Calculated properties

crystal; space group; theory; modulus of rigidity [GPa]; E-modulus [GPa]
monoclinic HfMoSb4; #8; r²SCAN+rVV10; 70; 170
orthorhombic Mg2CdSeS2; #36; r²SCAN; 18; 50
rhombohedral YSb3Te6; #160; r²SCAN+rVV10; 20; 50
rhombohedral Ba12PtAu6; #148; r²SCAN+rVV10; 8; 21
tetragonal Ni4Ru3; #139; r²SCAN; 133; 339
orthorhombic Y2Cu2Zn; #71; GGA-PBEsol; 24; 66
monoclinic Ta3Te4Se2; #12; r²SCAN+D4; 23; 56
orthorhombic Ba2TiS4; #62; r²SCAN+rVV10; 17; 44
MgSnO3; R3c; r²SCAN; 99; 250
tetragonal Nb3Ga2; #127; r²SCAN; 107; 268
monoclinic Pt15GeB16; #8; r²SCAN; 62; 168
AuIn32As7P24; Cmm2; r²SCAN+rVV10; 29; 76
tetragonal ordered Mg0.25Zn0.75Se; #121; r²SCAN+rVV10; 25; 67
triclinic Mn3CoRu9; #1; r²SCAN; 121; 308
spinel CdAl2S4; -; r²SCAN; 36; 96
tetragonal TiFe31Pd32; #139; r²SCAN; 73; 192
La2Mo2O9; P1; r²SCAN; 36; 94
Zn2Fe7O12; I41/amd; r²SCAN+U; 71; 189
Zr27VTe26; P-6m2; GGA-PBEsol; 58; 146
orthorhombic Y15Pt16AgP16; #42; r²SCAN; 54; 142
orthorhombic GaAl2P3; #31; r²SCAN; 53; 134
Tb2MgPd2; P4/mbm; r²SCAN; 27; 74
tetragonal MgHgSn2P4; #82; r²SCAN; 31; 79
Mn3FeS6; P1; r²SCAN+rVV10; 17; 44
rhombohedral U3Zr5N8; #166; r²SCAN; 118; 304
Sr2Hf3O8; C2/m; r²SCAN+rVV10; 51; 135
CaFe2O6; P-31m; r²SCAN; 58; 150
cubic FeRh7; #225; r²SCAN; 147; 371
tetragonal ScCoSi; #129; r²SCAN; 81; 198
cubic CoSbS; #198; r²SCAN; 93; 221
rhombohedral Sc2AuZn16; #160; r²SCAN; 53; 136
MgPd5Sb; P4/mmm; r²SCAN; 51; 138